Computed values

r2SCAN, with independent particles gives Mg1 Tb1 (space group Fd-3m) a k (film, λ = 193 nm) of 1.72 and a real part of the film's complex refractive index at 193 nm of 0.61.